{"formula": "Ba3Ge2N2", "sg": "P21/m", "case": "r²SCAN geometry, b < a < c setting", "xc": "LAK + Boltzmann transport with a constant mean free path", "remark": "the same calculation in r2SCAN missed its lab check; without dispersion, so weakly bound layers or chains may lie too far apart; so anisotropic that a polycrystal's value can lie far from the mean; numerically unsure, as it hardly conducts in one direction", "295 K Hall concentration (unsigned, from the mean Hall coefficient) [×10²² cm⁻³]": 0.856}